First-principles data

Q: What does transition-state theory on ωB97M-V//r²SCAN+rVV10 give for the reaction Hf(NMe2)4 → HfC8H24N4(H)* (in which the surface's O-H bond parts, with what it took from the surface in brackets; Hf(NMe2)4 = tetrakis(dimethylamido)hafnium) at a full inhibitor layer of pinacolborane (bound by HBpin + H* → BC6H12O2* + H2; 3.3 per nm²) on amorphous HfO2 with 6.7 OH per nm² (1.19 nm² cell, gas at 10 Pa) (remark: not checked against measurements; a higher saddle may lie on the way; one patch of a glass that a learned potential made; the product can fall back, so it assumes a further step that takes 1 s; with estimated vibrations)?
A: The log10 of the net rate per site in s⁻¹ at 150 °C, for this reaction in the absence of competing ones is -34.3, the log10 of the net rate per site in s⁻¹ at 250 °C, for this reaction in the absence of competing ones is -31.7 and the log10 of the net rate per site in s⁻¹ at 350 °C, for this reaction in the absence of competing ones is -30.0.